{"formula": "anatase TiO2 supercell of 8 formula units with 1 Mg and 1 W substituting for Ti", "case": "space group P-42m, lowest-energy configuration sampled, fully relaxed at zero pressure", "xc": "DFT (PBEsol)", "remark": "not checked against measurements", "lowest zone-center optical phonon frequency of the 24-atom cell without LO-TO splitting [cm^-1]": 66, "frequency of the hardest optical Γ mode in the 24-atom cell with no LO-TO correction [cm^-1]": 859}
{"formula": "anatase-phase TiO2 in which 1 Sc and 1 V replace Ti atoms in a cell of 16 formula units", "case": "space group P1, fully optimized lattice, most stable atomic arrangement found", "xc": "DFT (PBEsol)", "remark": "not checked against measurements", "lowest zone-center optical phonon frequency of the 48-atom cell without LO-TO splitting [cm^-1]": 62, "frequency of the hardest optical Γ mode in the 48-atom cell with no LO-TO correction [cm^-1]": 876}